DFT results

When Al5AsNb3 in C2, #5 is calculated with hybrid DFT (HSE06), the DOS within ~0.2 eV of E_F is 0.204 states/eV per atom, the shear modulus (VRH average) is 81.43 GPa, the Hill Young's modulus E_H is 205.3 GPa, the Poisson's ratio (Voigt–Reuss–Hill average) is 0.261, the longitudinal wave speed c_L in a polycrystal is 6.748 km s⁻¹ and the transverse wave speed c_T in a polycrystalline solid is 3.838 km s⁻¹.

When NiAs-type SnCu in P63/mmc (+1% biaxial strain in the (0001) plane) is calculated with hybrid DFT (HSE06), the DOS within ~0.2 eV of E_F is 0.266 states/eV per atom, the average electron speed at the Fermi level is 13.40 10⁵ m/s, the E_strained − E_unstrained is 2.154 meV atom⁻¹ and the average in-plane stress (tensile positive) is 1.794 GPa.

When C3Hf2Mo2N in Pmmm, #47 is calculated with DFT-LDA, the DOS within ~0.2 eV of E_F is 0.459 states/eV per atom.

We ran HSE12 on Ga3In2Bi5 in I-4m2 (+1.6% biaxial strain in the (100) plane) and found that its DOS within ~0.2 eV of E_F is 0.031 states/eV per atom, its E_strained − E_unstrained is 4.583 meV atom⁻¹ and its average in-plane stress (tensile positive) is 1.282 GPa.